According to r2SCAN+rVV10, the band of the O-H stretch of hydrogen-bonded OH bonded to Si (one mode per cell) at the reacting site before the step O-H* + O-HfBr3* → (O)2HfBr2* + HBr (earlier: HfBr4 binds at O-H and loses Br as HBr) on a-SiO2 (4.1 OH/nm²) (A_cell = 1.5 nm²) (remark: not checked against measurements; one small patch, and a learned potential made the glass) has an IR intensity per cell with the field normal to the surface of 22 km/mol.

At the PBEsol level, the band of the skeletal bend at N bonded to two C and two Ru (mixed with the Hf-N stretch of N bonded to two C and Hf; motion of the slab's own bonds; the lower in wavenumber of 2 such; one mode per cell) at the reacting site after the step Hf(NMe2)4 → Hf(NMe2)3* + NMe2* on Ru(0001), with a quarter layer of O in hcp hollows (2×2) (A_cell = 1.0 nm²) (remark: not checked against measurements; the product may have lower forms) shows an IR intensity per cell with the field normal to the surface of 3.4 km/mol.

According to r2SCAN+rVV10, the band of the N-H stretch of hydrogen-bonded NH bonded to C and Si (one mode per cell) at the reacting site before the step O-H* + O-SiH2(NHtBu)* → (O)2SiH2* + tBuNH2 (earlier: SiH2(NHtBu)2 binds at O-H and loses NHtBu as tBuNH2) on amorphous InGaZnO4 with 6.9 OH per nm² (1.2 nm² cell) (remark: not checked against measurements; one small patch, and a learned potential made the glass) has an IR intensity per cell with the field normal to the surface of 82 km/mol.

At the PBEsol level, the band of the antisymmetric N-H stretch of weakly hydrogen-bonded NH2 bonded to Hf and Si (the higher in wavenumber of 2 such; one mode per cell) at the reacting site after the step N-H* + N-HfCl3* → (N)2HfCl2* + HCl (earlier: HfCl4 binds at N-H and loses Cl as HCl) on β-Si3N4(0001) with surface densities of 6.0 nm⁻² for NH2 and 6.0 nm⁻² for NH (A_cell = 1.5 nm²) (remark: not checked against measurements; another conformer than in r2SCAN+rVV10; the product may have lower forms; rough, from few k-points) shows an infrared intensity per cell, sum of the two in-plane polarizations of 52 km/mol.

At the r2SCAN+rVV10 level, the band of the bend of OH bonded to two Hf (mixed with the bend of SiH bonded to Hf and two O; the 2nd highest in wavenumber of 4 such; one mode per cell) at the reacting site after the step O-H* + SiH3(NSi2H6) → O-SiH3* + disilazane on hydroxylated monoclinic HfO2(-111), with 2.3 terminal OH and 2.3 bridging OH per nm² (1.3 nm² cell) (remark: not checked against measurements; the product may have lower forms) shows an IR intensity per cell with the field normal to the surface of 3.7 km/mol.

At the rev-vdW-DF2 level, the band of the N-H stretch of NH bonded to Hf and Si (one mode per cell) at the reacting site after the step N-H* + Hf(NEtMe)4 → N-Hf(NEtMe)3* + HNEtMe on 2×1-reconstructed (100) face of silicon with each row consisting of identically oriented NH2–Si–Si–H dimers (A_cell = 1.2 nm²) (remark: not checked against measurements; the product may have lower forms) shows an IR intensity per cell with the field normal to the surface of 0.0 km/mol.

According to r2SCAN+rVV10, the band of the Si-H stretch of SiH bonded to two C and Si (one mode per cell) at the reacting site after the step C2H2(g) → C2H2* (at the two atoms of one dimer (bare Si and bare Si)) on otherwise H-terminated 3C-SiC(001)-(2×1) (A_cell = 1.5 nm²) (remark: not checked against measurements; the product may have lower forms) has an IR intensity per cell with the field normal to the surface of 16 km/mol.

According to PBEsol, the band of the antisymmetric Rh-O stretch of O bonded to three Rh (2 modes per cell) at the reacting site after the step OMe* → O* + CH3* (earlier: OMe is adsorbed alone) on clean Rh(111) surface (A_cell = 1.0 nm²) (remark: not checked against measurements; the product may have lower forms) has an IR intensity per cell with the field normal to the surface of 0.0 km/mol.

According to PBEsol, the band of the twist of NH2 bonded to two Mo (one mode per cell) at the reacting site before the step NH2* → NH* + H* (earlier: NH2 is adsorbed alone) on clean Mo(110) surface (A_cell = 1.1 nm²) (remark: not checked against measurements) has an IR intensity per cell with the field normal to the surface of 0.0 km/mol.